Relaxed structures from a DFT study of the Ga vacancy at the Ga core of the Lomer edge dislocation in GaP (F-43m)

They can include metastable forms and reference structures, such as a clean host or a free molecule. Learned potentials proposed many of the starting structures, and made any amorphous part.

The defect in the dipole's cell (Ga279P280, net moment 1 μB), relaxed in r2SCAN:
559
Lattice="19.1433 -19.3605 -1.9294 19.1434 19.3605 1.9258 0 0 15.4207" pbc="T T T"
Ga 19.161 -17.299 -0.003
P 17.368 -15.855 -0.003
P 21.175 -15.912 -0.003
Ga 19.667 -11.771 -0.003
Ga 23.498 -11.81 -0.003
Ga 15.92 -11.683 -0.006
Ga 12.149 -11.518 -0.002
P 25.493 -10.463 -0.003
P 21.602 -10.388 -0.003
P 10.21 -10.262 -0.002
P 14.086 -10.276 -0.009
P 17.827 -10.341 -0.005
Ga 12.197 -6.467 0.011
Ga 8.287 -6.377 0.032
Ga 15.916 -6.337 -0.009
Ga 19.609 -6.223 -0.001
Ga 23.463 -6.206 -0.002
Ga 27.389 -6.135 -0.003
Ga 31.324 -6.136 -0.003
P 13.998 -5.056 -0.02
P 17.669 -4.839 -0.002
P 21.476 -4.824 -0.002
P 25.363 -4.771 -0.002
P 33.35 -4.773 -0.003
P 29.356 -4.678 -0.003
Ga 5.279 -0.774 0.006
Ga 15.041 -0.797 -0.002
Ga 1.459 -0.709 -0.001
Ga 18.926 -0.709 -0.002
Ga 22.826 -0.664 -0.002
Ga 35.862 -0.667 -0.004
Ga 26.77 -0.579 -0.003
Ga 31.921 -0.581 -0.003
P 10.285 -5.195 0.094
P 6.574 -4.852 0.125
Ga 11.308 -1.297 0.08
Ga 8.848 -1.312 0.193
P 18.78 -18.644 1.924
Ga 21.395 -14.552 1.927
Ga 17.592 -14.504 1.926
P 23.406 -13.205 1.927
P 19.548 -13.132 1.927
P 15.838 -12.998 1.926
Ga 10.21 -8.98 1.927
Ga 14.103 -9.006 1.926
Ga 17.843 -9.009 1.926
Ga 21.613 -8.999 1.926
Ga 25.491 -9.03 1.925
P 12.171 -7.754 1.927
P 8.283 -7.709 1.927
P 15.964 -7.639 1.926
P 19.701 -7.593 1.926
P 23.539 -7.612 1.925
P 27.419 -7.573 1.925
P 10.085 -3.98 1.928
Ga 13.843 -3.814 1.927
Ga 17.433 -3.487 1.926
Ga 21.275 -3.448 1.925
Ga 25.228 -3.369 1.925
Ga 33.48 -3.37 1.924
Ga 7.083 -3.229 1.92
Ga 29.353 -3.239 1.925
P 11.839 -2.684 1.928
P 5.014 -2.111 1.927
P 15.418 -2.142 1.926
P 19.25 -2.062 1.925
P 23.133 -2.029 1.925
P 35.571 -2.034 1.924
P 27.152 -1.925 1.925
P 31.55 -1.929 1.924
Ga 7.834 1.847 1.926
Ga 12.507 1.834 1.926
Ga 3.872 2.021 1.927
Ga 16.509 2.016 1.926
Ga 20.38 2.066 1.925
Ga 24.154 2.127 1.925
Ga 34.534 2.122 1.923
Ga 27.693 2.565 1.925
Ga 30.997 2.563 1.923
P 10.185 2.99 1.927
P 5.977 3.34 1.927
P 14.395 3.312 1.926
P 18.359 3.44 1.926
P 22.177 3.51 1.925
P 25.751 3.77 1.924
P 32.94 3.767 1.923
P 29.346 4.113 1.924
Ga 8.27 7.417 1.927
Ga 12.145 7.416 1.927
Ga 16.064 7.551 1.927
Ga 19.906 7.609 1.927
Ga 23.652 7.697 1.925
Ga 27.412 7.846 1.925
P 10.209 8.878 1.927
P 14.069 8.897 1.927
P 17.963 8.978 1.927
P 21.751 9.045 1.931
P 25.488 9.105 1.925
Ga 16.116 13.158 1.927
Ga 19.992 13.154 1.929
P 18.107 14.539 1.928
P 21.937 14.541 1.933
Ga 23.789 13.157 1.98
P 6.576 -4.849 3.724
Ga 8.858 -1.299 3.675
Ga 12.198 -6.467 3.842
Ga 8.287 -6.376 3.821
P 10.286 -5.195 3.761
Ga 11.316 -1.297 3.777
Ga 5.279 -0.774 3.847
P 12.883 0.445 3.817
P 7.399 0.49 3.821
P 16.853 0.659 3.848
Ga 19.165 -17.301 3.853
P 17.371 -15.857 3.854
P 21.182 -15.916 3.856
Ga 19.668 -11.771 3.856
Ga 23.498 -11.81 3.855
Ga 15.92 -11.683 3.858
Ga 12.149 -11.518 3.855
P 25.494 -10.463 3.853
P 21.602 -10.388 3.855
P 10.21 -10.262 3.855
P 14.086 -10.276 3.862
P 17.827 -10.341 3.857
Ga 15.917 -6.337 3.862
Ga 19.61 -6.223 3.853
Ga 23.463 -6.206 3.852
Ga 27.389 -6.136 3.853
Ga 31.324 -6.137 3.852
P 13.998 -5.055 3.874
P 17.669 -4.839 3.854
P 21.476 -4.823 3.853
P 25.363 -4.771 3.853
P 33.35 -4.773 3.851
P 29.356 -4.679 3.853
Ga 15.043 -0.798 3.854
Ga 1.459 -0.708 3.855
Ga 18.926 -0.71 3.853
Ga 22.826 -0.664 3.853
Ga 35.862 -0.667 3.851
Ga 26.771 -0.579 3.852
Ga 31.921 -0.581 3.852
P 3.495 0.686 3.859
P 20.752 0.716 3.852
P 24.641 0.8 3.852
P 34.047 0.796 3.851
P 28.226 1.29 3.853
P 30.465 1.287 3.851
Ga 10.198 4.457 3.854
Ga 6.151 4.716 3.857
Ga 14.249 4.706 3.852
Ga 18.159 4.813 3.853
Ga 21.964 4.867 3.852
Ga 25.655 5.089 3.852
Ga 33.043 5.085 3.852
Ga 29.35 5.355 3.852
P 8.245 5.969 3.855
P 12.161 5.966 3.854
P 16.143 6.149 3.853
P 20.009 6.237 3.852
P 23.721 6.372 3.852
P 27.418 6.567 3.852
P 31.283 6.566 3.852
Ga 10.212 10.325 3.855
Ga 14.079 10.331 3.854
Ga 17.965 10.371 3.853
Ga 21.758 10.396 3.853
Ga 25.495 10.392 3.853
P 12.149 11.786 3.854
P 16.033 11.751 3.854
P 19.881 11.781 3.853
P 23.648 11.772 3.853
Ga 18.299 15.918 3.854
Ga 22.17 15.899 3.853
P 20.321 17.299 3.853
Ga 10.186 -3.881 5.738
P 8.428 -2.433 5.713
Ga 23.791 13.158 5.724
P 18.783 -18.645 5.781
Ga 21.397 -14.553 5.783
Ga 17.593 -14.505 5.784
P 23.414 -13.216 5.778
P 19.55 -13.133 5.784
P 15.838 -12.999 5.786
Ga 10.204 -8.965 5.774
Ga 14.078 -8.978 5.784
Ga 17.837 -9.005 5.786
Ga 21.61 -8.998 5.782
Ga 25.489 -9.031 5.781
P 8.292 -7.667 5.755
P 12.144 -7.713 5.788
P 15.957 -7.636 5.792
P 19.696 -7.591 5.782
P 23.537 -7.612 5.781
P 27.418 -7.574 5.78
Ga 6.563 -3.731 5.763
Ga 13.828 -3.711 5.774
Ga 17.465 -3.481 5.782
Ga 21.289 -3.447 5.78
Ga 25.232 -3.369 5.78
Ga 33.469 -3.371 5.779
Ga 29.351 -3.238 5.779
P 11.933 -2.429 5.753
P 4.915 -2.127 5.776
P 15.484 -2.127 5.78
P 19.278 -2.059 5.78
P 23.144 -2.029 5.781
P 35.552 -2.032 5.778
P 27.155 -1.925 5.78
P 31.543 -1.927 5.779
Ga 7.876 1.805 5.774
Ga 12.511 1.795 5.764
Ga 3.88 2.017 5.786
Ga 16.515 2.011 5.777
Ga 20.384 2.065 5.78
Ga 24.157 2.126 5.78
Ga 34.536 2.121 5.779
Ga 27.695 2.565 5.781
Ga 30.998 2.563 5.779
P 10.197 2.975 5.777
P 6.003 3.309 5.77
P 14.392 3.296 5.765
P 18.362 3.439 5.778
P 22.179 3.51 5.78
P 25.752 3.77 5.78
P 32.942 3.767 5.78
P 29.348 4.113 5.781
Ga 8.271 7.415 5.783
Ga 12.146 7.414 5.782
Ga 16.064 7.55 5.78
Ga 19.906 7.608 5.779
Ga 23.653 7.697 5.78
Ga 27.412 7.846 5.78
P 10.209 8.877 5.782
P 14.069 8.896 5.781
P 17.963 8.977 5.779
P 21.751 9.045 5.775
P 25.488 9.104 5.78
Ga 16.116 13.158 5.78
Ga 19.992 13.153 5.778
P 18.108 14.539 5.779
P 21.937 14.541 5.773
Ga 19.166 -17.301 7.709
P 17.371 -15.859 7.71
P 21.185 -15.922 7.708
Ga 19.664 -11.768 7.711
Ga 23.502 -11.818 7.708
Ga 15.91 -11.673 7.711
Ga 12.142 -11.509 7.708
P 25.494 -10.466 7.707
P 21.603 -10.391 7.709
P 14.075 -10.262 7.714
P 17.823 -10.338 7.714
P 10.204 -10.247 7.706
Ga 8.287 -6.41 7.706
Ga 12.118 -6.41 7.707
Ga 15.872 -6.304 7.707
Ga 19.599 -6.22 7.708
Ga 23.459 -6.205 7.707
Ga 27.386 -6.136 7.707
Ga 31.318 -6.137 7.707
P 10.2 -5.156 7.681
P 6.459 -5.015 7.704
P 13.948 -5.016 7.704
P 17.657 -4.838 7.709
P 21.471 -4.824 7.708
P 25.361 -4.771 7.708
P 33.34 -4.774 7.706
P 29.351 -4.678 7.707
Ga 8.993 -1.192 7.686
Ga 11.409 -1.197 7.706
Ga 5.309 -0.798 7.705
Ga 15.089 -0.787 7.711
Ga 1.46 -0.713 7.71
Ga 18.948 -0.707 7.709
Ga 22.836 -0.664 7.709
Ga 35.861 -0.668 7.706
Ga 26.775 -0.579 7.708
Ga 31.92 -0.581 7.707
P 7.42 0.501 7.703
P 12.978 0.503 7.705
P 3.516 0.667 7.709
P 16.89 0.67 7.708
P 20.769 0.721 7.709
P 24.648 0.802 7.709
P 34.047 0.796 7.707
P 28.227 1.291 7.709
P 30.466 1.288 7.707
Ga 10.203 4.448 7.71
Ga 6.161 4.698 7.705
Ga 14.248 4.694 7.7
Ga 18.16 4.811 7.706
Ga 21.965 4.867 7.708
Ga 25.655 5.091 7.708
Ga 33.042 5.085 7.709
Ga 29.349 5.357 7.709
P 8.249 5.962 7.708
P 12.163 5.96 7.707
P 16.141 6.142 7.703
P 20.009 6.237 7.704
P 23.721 6.374 7.708
P 27.418 6.569 7.709
P 31.282 6.566 7.71
Ga 10.211 10.323 7.71
Ga 14.079 10.329 7.709
Ga 17.965 10.368 7.707
Ga 21.771 10.409 7.686
Ga 25.503 10.42 7.692
P 16.032 11.749 7.707
P 12.149 11.785 7.709
P 19.88 11.78 7.703
P 23.656 11.803 7.66
Ga 18.268 15.912 7.708
Ga 22.09 15.886 7.709
P 20.269 17.3 7.708
P 18.783 -18.647 9.635
Ga 21.397 -14.554 9.633
Ga 17.59 -14.503 9.636
P 23.414 -13.216 9.638
P 19.549 -13.135 9.635
P 15.835 -12.997 9.636
Ga 10.204 -8.962 9.637
Ga 14.065 -8.963 9.636
Ga 17.823 -8.991 9.636
Ga 21.606 -8.997 9.634
Ga 25.487 -9.03 9.634
P 8.275 -7.694 9.637
P 12.134 -7.695 9.637
P 15.941 -7.617 9.637
P 19.692 -7.589 9.635
P 23.534 -7.612 9.635
P 27.415 -7.574 9.634
Ga 10.199 -3.884 9.638
Ga 6.568 -3.71 9.636
Ga 13.839 -3.712 9.637
Ga 17.47 -3.479 9.636
Ga 21.292 -3.448 9.636
Ga 25.233 -3.369 9.636
Ga 33.466 -3.372 9.634
Ga 29.35 -3.239 9.635
P 8.447 -2.43 9.638
P 11.956 -2.436 9.638
P 4.909 -2.128 9.637
P 15.495 -2.127 9.637
P 19.285 -2.06 9.636
P 23.148 -2.03 9.636
P 35.55 -2.033 9.634
P 27.156 -1.925 9.635
P 31.542 -1.928 9.635
Ga 7.867 1.821 9.637
Ga 12.545 1.825 9.637
Ga 3.884 2.009 9.638
Ga 16.529 2.017 9.637
Ga 20.391 2.068 9.637
Ga 24.16 2.129 9.636
Ga 34.535 2.121 9.635
Ga 27.695 2.567 9.637
Ga 30.998 2.564 9.635
P 10.205 2.975 9.637
P 5.997 3.316 9.637
P 14.416 3.318 9.637
P 18.373 3.448 9.638
P 22.184 3.515 9.638
P 25.754 3.774 9.637
P 32.941 3.767 9.636
P 29.348 4.114 9.637
Ga 8.271 7.41 9.637
Ga 12.146 7.409 9.636
Ga 16.06 7.541 9.635
Ga 19.908 7.612 9.628
Ga 23.655 7.708 9.63
Ga 27.409 7.857 9.633
P 10.209 8.873 9.637
P 14.068 8.893 9.636
P 17.959 8.972 9.633
P 21.751 9.055 9.619
P 25.489 9.124 9.624
Ga 19.961 13.143 9.635
Ga 23.686 13.058 9.628
Ga 16.102 13.154 9.636
P 18.085 14.535 9.636
P 21.898 14.524 9.633
Ga 19.165 -17.302 11.562
P 17.37 -15.859 11.562
P 21.182 -15.917 11.56
Ga 19.663 -11.769 11.56
Ga 23.496 -11.81 11.56
Ga 15.909 -11.672 11.561
Ga 12.141 -11.508 11.565
P 25.492 -10.463 11.561
P 21.599 -10.387 11.561
P 14.075 -10.262 11.56
P 17.822 -10.338 11.558
P 10.204 -10.247 11.567
Ga 8.287 -6.41 11.568
Ga 12.118 -6.41 11.568
Ga 15.872 -6.304 11.567
Ga 19.599 -6.22 11.563
Ga 23.458 -6.206 11.563
Ga 27.386 -6.136 11.562
Ga 31.318 -6.138 11.562
P 10.2 -5.157 11.594
P 6.458 -5.016 11.567
P 13.947 -5.016 11.571
P 17.657 -4.838 11.564
P 21.471 -4.825 11.563
P 25.361 -4.772 11.563
P 33.34 -4.774 11.562
P 29.351 -4.679 11.562
Ga 8.993 -1.192 11.591
Ga 11.409 -1.197 11.572
Ga 5.309 -0.798 11.569
Ga 15.089 -0.787 11.563
Ga 1.461 -0.714 11.565
Ga 18.948 -0.708 11.564
Ga 22.835 -0.664 11.564
Ga 35.861 -0.669 11.562
Ga 26.774 -0.58 11.563
Ga 31.919 -0.582 11.563
P 7.42 0.501 11.571
P 12.977 0.503 11.57
P 3.516 0.666 11.566
P 16.89 0.669 11.566
P 20.769 0.72 11.565
P 24.648 0.801 11.564
P 34.046 0.795 11.562
P 28.227 1.29 11.563
P 30.465 1.287 11.562
Ga 10.204 4.448 11.564
Ga 6.161 4.698 11.57
Ga 14.25 4.695 11.574
Ga 18.165 4.818 11.567
Ga 21.969 4.877 11.564
Ga 25.654 5.098 11.563
Ga 33.038 5.089 11.562
Ga 29.345 5.362 11.563
P 8.249 5.962 11.566
P 12.163 5.96 11.567
P 16.142 6.145 11.57
P 20.014 6.25 11.565
P 23.724 6.388 11.564
P 27.415 6.579 11.563
P 31.277 6.573 11.563
Ga 10.208 10.323 11.563
Ga 14.073 10.328 11.564
Ga 17.954 10.364 11.562
Ga 21.736 10.373 11.562
Ga 25.489 10.401 11.563
P 16.023 11.747 11.563
P 23.614 11.747 11.562
P 12.144 11.784 11.564
P 19.865 11.772 11.563
Ga 18.263 15.91 11.564
Ga 22.083 15.876 11.563
P 20.268 17.297 11.563
P 18.78 -18.645 13.491
Ga 21.394 -14.552 13.487
Ga 17.591 -14.504 13.488
P 23.405 -13.205 13.487
P 19.547 -13.132 13.488
P 15.837 -12.999 13.486
Ga 10.204 -8.965 13.5
Ga 14.077 -8.977 13.49
Ga 17.837 -9.005 13.486
Ga 21.609 -8.997 13.49
Ga 25.489 -9.03 13.49
P 8.293 -7.667 13.518
P 12.144 -7.713 13.487
P 15.957 -7.637 13.482
P 19.696 -7.591 13.491
P 23.537 -7.612 13.49
P 27.417 -7.574 13.49
Ga 10.185 -3.881 13.538
Ga 6.562 -3.732 13.508
Ga 13.827 -3.71 13.501
Ga 17.464 -3.482 13.491
Ga 21.289 -3.448 13.491
Ga 25.232 -3.369 13.491
Ga 33.469 -3.372 13.489
Ga 29.351 -3.239 13.49
P 11.931 -2.429 13.525
P 4.915 -2.127 13.498
P 15.483 -2.127 13.493
P 19.278 -2.059 13.492
P 23.144 -2.029 13.491
P 35.552 -2.033 13.49
P 27.155 -1.925 13.491
P 31.543 -1.928 13.49
Ga 7.877 1.803 13.502
Ga 12.511 1.795 13.51
Ga 3.881 2.017 13.489
Ga 16.516 2.013 13.495
Ga 20.384 2.068 13.491
Ga 24.156 2.129 13.49
Ga 34.534 2.121 13.489
Ga 27.693 2.567 13.49
Ga 30.997 2.564 13.489
P 10.197 2.975 13.497
P 6.003 3.308 13.504
P 14.393 3.297 13.509
P 18.363 3.443 13.494
P 22.179 3.514 13.49
P 25.751 3.773 13.489
P 32.94 3.767 13.488
P 29.346 4.114 13.488
Ga 8.27 7.416 13.491
Ga 12.145 7.414 13.492
Ga 16.064 7.55 13.494
Ga 19.909 7.614 13.499
Ga 23.656 7.709 13.497
Ga 27.409 7.857 13.493
P 10.208 8.877 13.492
P 14.068 8.896 13.493
P 17.962 8.978 13.494
P 21.753 9.056 13.507
P 25.49 9.124 13.502
Ga 19.961 13.143 13.491
Ga 23.686 13.058 13.496
Ga 16.101 13.154 13.491
P 18.085 14.535 13.492
P 21.898 14.523 13.492
P 8.426 -2.433 13.563
P 3.495 0.685 15.416
P 16.852 0.659 15.423
P 20.752 0.717 15.419
P 24.64 0.801 15.418
P 34.046 0.796 15.417
P 28.225 1.29 15.418
P 30.464 1.287 15.416
Ga 10.198 4.458 15.419
Ga 6.151 4.716 15.417
Ga 14.249 4.706 15.421
Ga 18.159 4.813 15.421
Ga 21.964 4.868 15.418
Ga 25.654 5.091 15.418
Ga 33.041 5.086 15.416
Ga 29.348 5.357 15.416
P 8.244 5.97 15.419
P 12.16 5.966 15.42
P 16.143 6.15 15.421
P 20.009 6.238 15.421
P 23.72 6.375 15.418
P 27.417 6.57 15.416
P 31.281 6.567 15.415
Ga 10.211 10.325 15.419
Ga 14.078 10.331 15.421
Ga 17.966 10.371 15.422
Ga 21.771 10.409 15.44
Ga 25.504 10.42 15.434
P 12.148 11.786 15.42
P 16.032 11.751 15.421
P 19.881 11.782 15.424
Ga 18.268 15.912 15.419
Ga 22.09 15.886 15.418
P 20.269 17.3 15.419
P 12.88 0.443 15.457
P 7.4 0.488 15.453
P 23.656 11.802 15.464
